Simulation summary

Task: estimate the PBEsol result for Lu substituting for Ag in L12 Pt3Ag (Pm-3m) (1 in 8).
Answer: unit cell dimension a 3.952 Å, average nearest-neighbor distance at the 12-coordinate dopant site 2.809 Å and lattice volume change on a per-atom basis 0.960 %

Task: estimate the r2SCAN result for an Ag-on-Si substitution (Ag_Si) in Co3Si (P63/mmc) (sublattice concentration 1/6).
Answer: unit cell dimension a 4.982 Å, unit cell dimension c 4.070 Å, average nearest-neighbor distance at the 12-coordinate dopant site 2.542 Å and lattice volume change on a per-atom basis 7.998 %

Q: What does r2SCAN give for PtBi2Se (R-3m)?
A: The unit cell dimension a is 4.011 Å, the unit cell dimension c is 21.84 Å, the calculated density is 11.33 g/cm3, the mean nearest-neighbour (NN) spacing is 2.884 Å and the shortest interatomic contact is 2.818 Å.

Q: What does r2SCAN give for KLiHgF6 (P312)?
A: The unit cell dimension a is 5.369 Å and the unit cell dimension c is 5.792 Å.

Task: estimate the r2SCAN result for a Zn-on-Al substitution (Zn_Al) in Ga5AlAs5Sb (Pm) (sublattice concentration 1/4).
Answer: unit cell dimension a 7.049 Å, cell length b 4.047 Å, unit cell dimension c 9.963 Å, average nearest-neighbor distance at the 4-coordinate dopant site 2.465 Å and lattice volume change on a per-atom basis -0.221 %

Task: estimate the r2SCAN result for Ni6In2SnSb (P-6m2).
Answer: unit cell dimension a 4.156 Å, unit cell dimension c 10.28 Å, calculated density 8.878 g/cm3, mean nearest-neighbour (NN) spacing 2.475 Å and shortest interatomic contact 2.399 Å

Q: What does r2SCAN give for In substituting for Sn (site 1 of 2) in PbSn3Te4 (Cmmm) (1 in 12)?
A: The unit cell dimension a is 9.040 Å, the cell length b is 12.81 Å, the unit cell dimension c is 4.531 Å, the average nearest-neighbor distance at the 6-coordinate dopant site is 3.161 Å and the lattice volume change on a per-atom basis is -0.544 %.

Task: estimate the r2SCAN result for a Cu-on-Zn substitution (Cu_Zn) (site 2 of 2) in Ba2Zn2PAsO (Cm) (sublattice concentration 1/8).
Answer: unit cell dimension a 12.29 Å, cell length b 3.993 Å, unit cell dimension c 7.459 Å, mean distance between the dopant and the closest atom 2.296 Å and lattice volume change on a per-atom basis 0.195 %

Q: What does r2SCAN give for an Y-on-Sn substitution (Y_Sn) (site 1 of 2) in FeSn2 (Fmmm) (sublattice concentration 1/24)?
A: The unit cell dimension a is 5.324 Å, the cell length b is 9.293 Å, the unit cell dimension c is 9.429 Å, the average nearest-neighbor distance at the 15-coordinate dopant site is 3.222 Å and the lattice volume change on a per-atom basis is 1.038 %.

Q: What does r2SCAN give for a Mg-on-Na substitution (Mg_Na) in K2NaInBr4 (P2/m) (sublattice concentration 1/4)?
A: The unit cell dimension a is 7.709 Å, the cell length b is 4.457 Å, the unit cell dimension c is 8.368 Å, the average nearest-neighbor distance at the 6-coordinate dopant site is 2.755 Å and the lattice volume change on a per-atom basis is -0.510 %.

Q: What does r2SCAN give for cubic perovskite BaMoO3 (Pm-3m)?
A: The unit cell dimension a is 4.039 Å.
As measured, it has a = 4.04 Å (perovskite type).

Task: estimate the r2SCAN result for a Zn-on-Al substitution (Zn_Al) in VNi2Al (Fm-3m) (sublattice concentration 1/8).
Answer: unit cell dimension a 5.744 Å, average nearest-neighbor distance at the 8-coordinate dopant site 2.526 Å and lattice volume change on a per-atom basis -0.232 %

Q: What does PBEsol give for Mn2Fe3Pd3Ni2 (P4mm) (remark: not the ground state)?
A: The unit cell dimension a is 2.683 Å and the unit cell dimension c is 17.61 Å.

Task: estimate the HSE06 result for Si substituting for Sb in Cs2SnSb2 (C2/c) (1 in 12).
Answer: unit cell dimension a 11.06 Å, cell length b 15.62 Å, unit cell dimension c 7.495 Å, average nearest-neighbor distance at the 2-coordinate dopant site 2.665 Å and lattice volume change on a per-atom basis -0.795 %

Q: What does r2SCAN give for an Ir-on-Ni substitution (Ir_Ni) in 2H-BaNiO3 (P63/mmc) (sublattice concentration 1/6)?
A: The unit cell dimension a is 5.663 Å, the unit cell dimension c is 4.867 Å, the average nearest-neighbor distance at the 6-coordinate dopant site is 2.003 Å and the lattice volume change on a per-atom basis is 2.247 %.

Task: estimate the r2SCAN result for HfZr2TaN4 (P3m1).
Answer: unit cell dimension a 3.111 Å and unit cell dimension c 11.01 Å